At the PET-OMat-S (machine-learned potential) level, the neutral Li interstitial in niobium tin sulfide (NbSn2S6) in R-3, rhombohedral (36-atom cell, μi = μi(pure element)) (remark: doubtful: it includes the strain energy of another functional's geometry) shows a defect formation energy of -2.20 eV. At the PBEsol level, the neutral Co vacancy (next to 6 Co and 6 Ni) in Co7Ni2 intermetallic in P-31m, trigonal (27-atom cell, Ni-rich growth conditions) shows a defect formation energy of 2.03 eV. According to HSE06, a neutral Ga vacancy (site 3 of 3) in Ga3BAs4 in P1 (32-atom cell, from the pure elements) (remark: doubtful: it includes the strain energy of another functional's geometry) has a defect formation energy of 3.57 eV. At the r2SCAN level, the neutral Sn vacancy (site 4 of 7) in tin germanide (SnGe) in R3m, rhombohedral (42-atom cell, Sn-rich growth conditions) shows a defect formation energy of 1.18 eV. According to r2SCAN+rVV10, the neutral Ni vacancy (site 2 of 3) in PtNi5Al6 intermetallic in Cmmm, orthorhombic (36-atom cell, μi = μi(pure element)) has a defect formation energy of 1.14 eV. According to PBEsol, a neutral Hg-on-Cu antisite in AgCuHgSnTe4 in I-4 (32-atom cell, from the pure elements) (remark: doubtful) has a defect formation energy of 0.22 eV. At the LDA level, a neutral Te vacancy (site 1 of 2) in La5GaTe8 in I-4 (28-atom cell, from the pure elements) (remark: doubtful: it includes the strain energy of another functional's geometry) shows a defect formation energy of 3.07 eV. According to PET-OMat-S (machine-learned potential), a neutral Au antisite on the Pd site (site 5 of 5) in ZrPd14Au intermetallic in P4/mmm, tetragonal (32-atom cell, μi = μi(pure element)) has a defect formation energy of -0.14 eV. According to HSE06, the neutral Ag vacancy (next to 2 Ag and 10 Au) in Au13Ag3 intermetallic in Amm2, orthorhombic (32-atom cell, Au-rich growth conditions) (remark: doubtful: it includes the strain energy of another functional's geometry) has a defect formation energy of 0.58 eV. According to HSE06, a neutral O vacancy (site 1 of 2) in MgIn2GeO6 in R3 (40-atom cell, from the pure elements) (remark: doubtful: it includes the strain energy of another functional's geometry) has a defect formation energy of 4.55 eV. According to r2SCAN, a neutral Al antisite on the Cu site in L21 ScCu2Al (32-atom cell, μi = μi(pure element)) has a defect formation energy of 0.24 eV. According to BEEF-vdW, the neutral C vacancy in Zr3CN2 in P-6m2, hexagonal (36-atom cell, μi = μi(pure element)) (remark: doubtful: it includes the strain energy of another functional's geometry) has a defect formation energy of 0.92 eV. According to LDA, the neutral Au vacancy (site 2 of 4) in AuAgIn intermetallic in P3m1, trigonal (48-atom cell, μi = μi(pure element)) (remark: doubtful: it includes the strain energy of another functional's geometry) has a defect formation energy of 0.95 eV. At the SevenNet-0+D3(BJ) (machine-learned potential) level, a neutral Zr antisite on the Ti site in ZrTiGe2Te2 in P4mm, tetragonal (24-atom cell, μi = μi(pure element)) shows a defect formation energy of -0.43 eV. According to r2SCAN+SOC, the neutral Ta vacancy (4-fold site) in Ta4SiC2 in Cmcm, orthorhombic (42-atom cell, μi = μi(pure element)) has a defect formation energy of 3.56 eV. At the PBEsol level, a neutral Ga interstitial in Zr4AuGa intermetallic in P4/mcc, tetragonal (24-atom cell, μi = μi(pure element)) shows a defect formation energy of 1.24 eV.